Within r²SCAN, a K interstitial defect in α-beryllium oxide (remark: this charge state isn't settled) is found to have a closest potassium–oxygen distance, charge state -1 of 2.10 Å.